DFT results

Compound & Space group & Theory & Remark & E$_{mix}$ (ref. PdAu$_{3}$ and PdCd$_{3}$, both I4/mmm) [meV per atom] \\
\hline
orthorhombic Pd$_{2}$Cd$_{5}$Au & Cmmm & TM & doubtful: the cell and its end members may not have kept one structure & -41.36 \\
PdCdAu2 & F222 & WC & doubtful: it includes the strain energy of another functional's geometry & -118.0 \\